Computed values

| Crystal | System | Method | Remark | Result |
|---|---|---|---|---|
| a-Ga-Zn-O (cation ratio Ga:Zn = 1:5) | O atom (bonded to 4 Zn at 1.93 to 2.05 Å) (the lower in coupling of 2 such), defect-free, quenched sample 2 | LAK on r2SCAN geometries | such values missed their lab check; a learned potential made the glass | quadrupole coupling C_Q of ¹⁷O -2.61 MHz |
| amorphous InGaZnO_x (In/Ga/Zn molar ratio 3/1/1) | O atom (bonded to 2 In and 1 Ga; 3.98 Å from the defect) at an O vacancy holding one H (charge -1; as H on metal; the missing O was bonded to 3 In and 1 Ga; nearest metals Ga at 1.4 Å, In at 2.0 Å, In at 2.5 Å, In at 3.6 Å and Ga at 3.9 Å) | DFT (r2SCAN) | such values missed their lab check; a learned potential made the glass; metals trap two of the electrons, and in HSE06 such forms are almost never as stable as charge +1 | quadrupole coupling C_Q of ¹⁷O -2.97 MHz; field-gradient asymmetry η 0.67 |
| amorphous InGaZnO_x (In/Ga/Zn molar ratio 3/1/2) | O atom (bonded to 4 In; 2.58 Å from the defect) at an O vacancy (charge +2; the missing O was bonded to 4 In; nearest metals In at 2.0 Å, In at 2.3 Å, In at 2.4 Å, In at 2.4 Å and Ga at 3.3 Å) | DFT (r2SCAN) | such values missed their lab check; a learned potential made the glass; includes a lasting rearrangement of the glass | quadrupole coupling C_Q of ¹⁷O -2.84 MHz; field-gradient asymmetry η 0.37 |
| amorphous InGaZnO_x (In/Ga/Zn molar ratio 5/1/6) | O atom (bonded to 2 In and 2 Zn; 2.30 Å from the defect) at an O vacancy holding one H (charge -1; as H on metal; the missing O was bonded to 2 In and 2 Zn; nearest metals In at 1.6 Å, In at 1.9 Å, In at 2.5 Å, Zn at 2.5 Å and Zn at 2.8 Å) | DFT (r2SCAN) | such values missed their lab check; a learned potential made the glass; it may ionize in a larger cell; metals trap two of the electrons, and in HSE06 such forms are almost never as stable as charge +1; includes a lasting rearrangement of the glass | quadrupole coupling C_Q of ¹⁷O 3.19 MHz; field-gradient asymmetry η 0.50 |
| amorphous form of Ga2O3 | O atom (bonded to 3 Ga; 3.52 Å from the defect) at an O vacancy (charge +2; the missing O was bonded to 2 Ga; nearest metals Ga at 2.4 Å, Ga at 2.7 Å, Ga at 3.0 Å, Ga at 3.3 Å and Ga at 3.5 Å) | DFT (r2SCAN) | such values missed their lab check; a learned potential made the glass | quadrupole coupling C_Q of ¹⁷O 5.75 MHz; field-gradient asymmetry η 0.34 |
| a-In-Zn-O (cation ratio In:Zn = 1:1) | O atom (bonded to 4 In; 3.69 Å from the defect) at an O vacancy holding two H (charge 0; as two H on metals; the missing O was bonded to 3 In and 1 Zn; nearest metals Zn at 1.9 Å, In at 2.1 Å, In at 2.2 Å, In at 2.7 Å and Zn at 3.2 Å) | HSE06 on r2SCAN geometries | such values missed their lab check; a learned potential made the glass | quadrupole coupling C_Q of ¹⁷O 6.30 MHz |
| a-In-Zn-O (cation ratio In:Zn = 5:1) | O atom (bonded to 3 In and 1 Zn; 2.57 Å from the defect) at an O vacancy (charge +2; the missing O was bonded to 4 In and 1 Zn; nearest metals Zn at 2.2 Å, In at 2.5 Å, In at 2.6 Å, In at 2.7 Å and In at 2.8 Å) | DFT (r2SCAN) | such values missed their lab check; a learned potential made the glass; the sign means little, as η is near 1 | quadrupole coupling C_Q of ¹⁷O -1.72 MHz; field-gradient asymmetry η 0.97 |
| amorphous InGaZnO_x (In/Ga/Zn molar ratio 3/2/1) | O atom (bonded to 2 In and 1 Ga; 2.77 Å from the defect) at interstitial H (charge -1; as H on metal; nearest metals Zn at 1.8 Å, In at 1.9 Å, Ga at 2.9 Å, Zn at 3.1 Å and In at 3.1 Å) | DFT (r2SCAN) | such values missed their lab check; a learned potential made the glass; usually not the lowest form at this charge | quadrupole coupling C_Q of ¹⁷O 5.03 MHz; field-gradient asymmetry η 0.34 |
| amorphous In-Ga-Zn oxide (In:Ga:Zn = 4:1:1) | O atom (bonded to 3 In and 1 Ga; 2.57 Å from the defect) at an O vacancy holding two H (charge 0; as two H on metals; the missing O was bonded to 4 In; nearest metals In at 2.2 Å, In at 2.2 Å, In at 2.2 Å, In at 2.3 Å and In at 3.7 Å) | HSE06 on r2SCAN geometries | such values missed their lab check; a learned potential made the glass; includes a lasting rearrangement of the glass | quadrupole coupling C_Q of ¹⁷O -2.46 MHz |
| low-density amorphous InGaZnO4 (5.24 g/cm³) | O atom (bonded to 1 In, 1 Ga and 1 Zn; 3.03 Å from the defect) at interstitial H (charge -1; as H on metal; nearest metals In at 1.8 Å, Zn at 2.7 Å, Zn at 2.7 Å, Ga at 2.9 Å and Ga at 3.3 Å) | DFT (r2SCAN) | such values missed their lab check; a learned potential made the glass; usually not the lowest form at this charge | quadrupole coupling C_Q of ¹⁷O 5.57 MHz; field-gradient asymmetry η 0.73 |
| amorphous InGaZnO_x (In/Ga/Zn molar ratio 10/1/1) | O atom (bonded to 3 In and 1 Zn at 2.00 to 2.41 Å), defect-free, quenched sample 3 | r2SCAN with semicore states | such values missed their lab check; a learned potential made the glass; the sign means little, as η is near 1 | quadrupole coupling C_Q of ¹⁷O -1.37 MHz |
| amorphous InGaZnO_x (In/Ga/Zn molar ratio 1/1/2) | O atom (bonded to 1 Ga and 3 Zn; 2.64 Å from the defect) at interstitial H (charge -1; as H on metal; nearest metals Ga at 1.7 Å, In at 1.9 Å, Zn at 2.7 Å, In at 3.1 Å and Zn at 3.2 Å) | HSE06 on r2SCAN geometries | such values missed their lab check; a learned potential made the glass; usually not the lowest form at this charge | quadrupole coupling C_Q of ¹⁷O -1.73 MHz |
| amorphous InGaZnO_x (In/Ga/Zn molar ratio 1/3/2) | O atom (bonded to 2 Ga and 1 Zn; 3.08 Å from the defect) at an O vacancy holding one H (charge +1; as H on metal; the missing O was bonded to 2 In and 1 Ga; nearest metals Ga at 1.8 Å, In at 2.1 Å, In at 2.2 Å, Ga at 3.1 Å and Ga at 3.2 Å) | DFT (r2SCAN) | such values missed their lab check; a learned potential made the glass | quadrupole coupling C_Q of ¹⁷O 5.88 MHz; field-gradient asymmetry η 0.78 |
| amorphous InGaZnO_x (In/Ga/Zn molar ratio 1/3/6) | O atom (neighbours Zn at 1.88 Å (which has 3 O), Ga at 1.97 Å (4 O), Zn at 2.04 Å (4 O), Zn at 2.07 Å (4 O); 2.38 Å from the defect) at an O vacancy (charge +2; the missing O was bonded to 1 Ga and 3 Zn; nearest metals Ga at 2.1 Å, Zn at 2.4 Å, Zn at 2.4 Å, Zn at 2.6 Å and Zn at 2.9 Å) | LAK on r2SCAN geometries | such values missed their lab check; a learned potential made the glass; includes a lasting rearrangement of the glass | quadrupole coupling C_Q of ¹⁷O 1.48 MHz; field-gradient asymmetry η 0.25 |
| a-In-Zn-O (cation ratio In:Zn = 1:3) | O atom (bonded to 1 In and 3 Zn; 2.81 Å from the defect) at an O vacancy holding one H (charge -1; as H on metal; the missing O was bonded to 1 In and 3 Zn; nearest metals In at 1.4 Å, Zn at 1.8 Å, Zn at 2.1 Å, Zn at 2.7 Å and Zn at 3.3 Å) | LAK on r2SCAN geometries | such values missed their lab check; a learned potential made the glass; it may ionize in a larger cell; metals trap two of the electrons, and in HSE06 such forms are almost never as stable as charge +1 | quadrupole coupling C_Q of ¹⁷O 2.99 MHz |
| amorphous InGaZnO_x (In/Ga/Zn molar ratio 2/2/1) | O atom (bonded to 4 In; 3.77 Å from the defect) at interstitial H (charge -1; as H on metal; nearest metals In at 1.9 Å, In at 2.0 Å, In at 2.2 Å, Zn at 2.9 Å and Ga at 3.2 Å) | DFT (r2SCAN) | such values missed their lab check; a learned potential made the glass; usually not the lowest form at this charge | quadrupole coupling C_Q of ¹⁷O -2.06 MHz; field-gradient asymmetry η 0.64 |
| amorphous In-Ga-Zn oxide (In:Ga:Zn = 2:1:1) | O atom (bonded to 2 In, 1 Ga and 1 Zn; 3.46 Å from the defect) at an O vacancy (charge +2; the missing O was bonded to 1 In, 1 Ga and 1 Zn; nearest metals Ga at 2.1 Å, Zn at 2.1 Å, In at 2.3 Å, In at 3.7 Å and In at 3.8 Å) | HSE06 on r2SCAN geometries | such values missed their lab check; a learned potential made the glass | quadrupole coupling C_Q of ¹⁷O 1.79 MHz |
| amorphous InGaZnO_x (In/Ga/Zn molar ratio 4/2/3) | O atom (bonded to 4 In; 2.59 Å from the defect) at an O vacancy (charge 0; the missing O was bonded to 2 In and 2 Zn; nearest metals In at 2.1 Å, Zn at 2.1 Å, Zn at 2.6 Å, In at 3.2 Å and In at 3.5 Å) | LAK on r2SCAN geometries | such values missed their lab check; a learned potential made the glass; it may ionize in a larger cell; includes a lasting rearrangement of the glass | quadrupole coupling C_Q of ¹⁷O -3.33 MHz |
| a-In-Ga-O (cation ratio In:Ga = 1:5) | O atom (bonded to 2 In and 2 Ga; to 1 In and 2 Ga without the defect; 3.86 Å from the defect) at an O vacancy holding one H (charge +1; as H on metal; the missing O was bonded to 3 Ga; nearest metals Ga at 2.0 Å, Ga at 2.2 Å, Ga at 2.7 Å, Ga at 3.0 Å and Ga at 3.3 Å) | HSE06 on r2SCAN geometries | such values missed their lab check; a learned potential made the glass; includes a lasting rearrangement of the glass; the sign means little, as η is near 1 | quadrupole coupling C_Q of ¹⁷O 2.07 MHz |
| a-In-Zn-O (cation ratio In:Zn = 1:5) | O atom (bonded to 2 In and 2 Zn; 3.19 Å from the defect) at an O vacancy (charge 0; the missing O was bonded to 3 In and 2 Zn; nearest metals In at 1.5 Å, Zn at 2.2 Å, Zn at 2.3 Å, In at 2.6 Å and In at 2.6 Å) | DFT (r2SCAN) | such values missed their lab check; a learned potential made the glass | quadrupole coupling C_Q of ¹⁷O -2.46 MHz; field-gradient asymmetry η 0.82 |
| amorphous In2O3 | O atom (bonded to 4 In; 2.87 Å from the defect) at interstitial H (charge +1; as a hydroxyl; nearest metals In at 2.6 Å, In at 2.8 Å, In at 2.9 Å, In at 3.2 Å and In at 3.3 Å) | HSE06 on r2SCAN geometries | such values missed their lab check; a learned potential made the glass | quadrupole coupling C_Q of ¹⁷O -2.28 MHz |
| amorphous InGaZnO_x (In/Ga/Zn molar ratio 5/1/3) | O atom (bonded to 2 In and 1 Zn; 2.58 Å from the defect) at interstitial H (charge -1; as H on metal; nearest metals In at 1.8 Å, Zn at 1.9 Å, In at 2.3 Å, Ga at 2.5 Å and Zn at 3.4 Å) | DFT (r2SCAN) | such values missed their lab check; a learned potential made the glass; usually not the lowest form at this charge | quadrupole coupling C_Q of ¹⁷O 5.13 MHz; field-gradient asymmetry η 0.51 |
| amorphous InGaZnO_x (In/Ga/Zn molar ratio 1/2/1) | O atom (bonded to 1 In, 1 Ga and 1 Zn; to 2 In, 1 Ga and 1 Zn without the defect; 2.78 Å from the defect) at an O vacancy (charge +2; the missing O was bonded to 1 In, 1 Ga and 1 Zn; nearest metals Zn at 2.1 Å, Ga at 2.7 Å, In at 2.9 Å, Zn at 3.4 Å and Ga at 3.5 Å) | DFT (r2SCAN) | such values missed their lab check; a learned potential made the glass; includes a lasting rearrangement of the glass | quadrupole coupling C_Q of ¹⁷O -2.80 MHz; field-gradient asymmetry η 0.66 |